DFT results

We ran PET-OMat-S+D3(BJ) (machine-learned potential) on Bi$_{2}$S$_{2}$Te (space group C2/m) and found that its formation energy is -0.33 eV/atom.

We ran HSE06+D3(BJ) on ZrHfSe$_{2}$Te$_{2}$ (space group P$\bar{3}$m1) and found that its formation energy is -1.26 eV/atom.

We ran HSE06 hybrid DFT on HgNa$_{2}$Cs$_{2}$Sb$_{2}$ (space group R$\bar{3}$m) (same cell size and shape as Cs$_{2}$Na$_{2}$HgAs$_{2}$) and found that its calculated band gap E$_{g}$ is 1.59 eV.

When MoN (space group P6$_{3}$/mmc) ((10$\bar{1}$0) plane strained biaxially by +1.2%) is calculated with DFT (PBEsol), the frequency of the lowest Γ-point optical mode (negative values denote imaginary frequencies) is 107.0 1/cm.